We ran PET-OMat-S (machine-learned potential) on CoAl [#166] (-0.5% (0001) biaxial strain) and found that its V/N is 13 Å³/atom. When C15 CsBi2 is calculated with GGA-PBEsol, the V/N is 37 Å³/atom. We ran PET-MAD-S 1.6 (machine-learned potential) on ZrP2S6 [#43] (+2.4% (100) biaxial strain) and found that its V/N is 29 Å³/atom. We ran GGA-PBEsol on ordered Hg0.5Zn0.5Se [#156] and found that its V/N is 26 Å³/atom.